DFT-HSE06 run on Zn5Ga2Ag (space group No. 12), on the lattice of AgGa2Al5 finished: theoretical band gap = 0.0 eV
PET-OMat-S (machine-learned potential) run on ZnNiPtLa (space group No. 160) finished: formation energy = -0.7 eV/atom
r2SCAN+rVV10 run on Ga4NP2As (space group I-42m), +3.6% shear strain between [110] and [001] finished: energy relative to the unstrained cell = 6.067 meV/atom, shear stress = 3.005 GPa
DFT (LDA) run on TiCl3 (space group R-3), at 3 GPa finished: magnetic moment = 0.2 μB/atom
DFT (LDA) run on ZrTa2MoSi2 (space group Cm) (remark: doubtful: it includes the strain energy of another functional's geometry) finished: formation energy = -0.5 eV/atom
BLYP run on NiAs-type CuSn finished: density of states within about 0.2 eV of the Fermi level = 0.363 states/eV per atom, mean Fermi velocity = 11.21 10⁵ m/s
DFT-r2SCAN run on NbPd6Zn (space group P4/mmm) finished: density = 11.10 g/cm³, mean distance to the nearest neighbour = 2.750 Å, lattice constant a = 3.927 Å, lattice constant c = 7.733 Å, mean distance from the Nb site to its 12 nearest neighbours = 2.756 Å
DFT-PBEsol run on CoLa2Ge (space group No. 160) (remark: without LO-TO splitting) finished: highest zone-center phonon = 241 cm-1
DFT-r2SCAN run on SnGe2Pb5 (space group No. 160) finished: volume = 36 Å³/atom
r2SCAN+rVV10 run on NbCo2B2 (space group I4/mmm) finished: theoretical band gap = 0.0 eV
DFT-HSE06 run on ZnHgBe2Te4 (space group No. 8) finished: theoretical smallest direct gap = 1.980 eV
PET-OMat-S (machine-learned potential) run on Co4Cu3Ge2 (space group No. 164) finished: bulk modulus = 168 GPa
r2SCAN50 run on alpha-tin monosulfide (space group No. 62), at 4.5 GPa finished: theoretical band gap = 2.5 eV [observed: SnS (Pnma) at ambient pressure: band gap = 1.1 eV]
BEEF-vdW run on HgZnCd2Be2S6 (space group No. 8), +0.75% shear strain between [100] and [010] finished: theoretical smallest direct gap = 1.329 eV
PET-OMAD-S (machine-learned potential) run on K2AlGaS4 (space group C2) finished: shear modulus (Hill average) = 8.85 GPa, Young's modulus (Hill average) = 22.71 GPa, highest zone-centre vibration of the computed cell = 463.2 cm⁻¹, energy of mixing from KAlS2 and KGaS2 in the C2/c structure = 0.325 meV/atom, Poisson's ratio (Hill average) = 0.282, longitudinal speed of sound in a polycrystal = 3.483 km/s
PBE0 run on SiC (space group Imm2), +1.5% biaxial strain in the (010) plane finished: theoretical band gap = 1.9 eV [observed: unstrained SiC (α, P63mc): band gap = 3.03 eV (0 K)]
AM05+U+SOC run on ZnAuLa2Si2 (space group No. 187) finished: density of states within about 0.2 eV of the Fermi level = 0.877 states/eV per atom
r2SCAN+D3(BJ) run on As4SO3 (space group P1) finished: bulk modulus = 25 GPa
DFT-r2SCAN run on SrRbSbCl6 (space group No. 149) (remark: without LO-TO splitting) finished: highest zone-center phonon = 242 cm-1
r2SCAN+D4+SOC run on ordered SrAs0.25P2.75 (space group No. 1) finished: theoretical band gap = 1.6 eV
DFT-PBEsol run on InGaNAs (space group No. 31), -2% biaxial strain in the (001) plane finished: theoretical band gap = 0.0 eV
r2SCAN+D3(BJ) run on hexagonal Sb2Te (space group P-3m1), +3% biaxial strain in the (0001) plane, other dimensions held finished: density of states within about 0.2 eV of the Fermi level = 0.049 states/eV per atom, energy relative to the unstrained cell = 18.28 meV/atom, mean in-plane stress, positive in tension = 2.909 GPa
DFT-HSE06 run on AgCs3O2 (space group No. 72) finished: theoretical smallest direct gap = 2.719 eV
PET-OMat-S (machine-learned potential) run on ordered Al0.5Ga0.5N (space group No. 26) finished: mean lattice thermal conductivity at 300 K = 113.2 W/(m K), mean lattice thermal conductivity at 300 K with a single isotope of each element = 119.4 W/(m K)
r2SCAN+SOC run on Ag4KCsRb2S4 (space group No. 12) finished: theoretical band gap = 0.7 eV
DFT-HSE06 run on YCl (space group R-3m) (remark: doubtful: a missing or small moment may come from starting with too little spin, or none) finished: density of states within about 0.2 eV of the Fermi level = 1.618 states/eV per atom, mean Fermi velocity = 1.194 10⁵ m/s
WC run on Zn2SnS4 (space group I-4) finished: formation energy = -0.6 eV/atom
PET-OMat-S (machine-learned potential) run on ordered Mg0.75Cd0.25O (space group No. 25) (remark: without LO-TO splitting) finished: highest zone-center phonon = 582 cm-1
DFT-PBEsol run on GaAsSSe3 (space group No. 1), on the lattice of InAsSSe3 finished: mean distance to the nearest neighbour = 2.300 Å, mean distance from the Ga site to its 4 nearest neighbours = 2.401 Å
PET-MAD-S 1.6 (machine-learned potential) run on LuY2La3Se3S3 (space group No. 8) finished: transverse speed of sound in a polycrystal = 2.436 km/s, elastic Debye temperature = 278.9 K
MACE-MPA-0 (machine-learned potential) run on GaAuY (space group No. 194) finished: bulk modulus = 83 GPa
BLYP run on Al3CuNiRh (space group No. 38) (remark: doubtful: it includes the strain energy of another functional's geometry) finished: formation energy = -0.5 eV/atom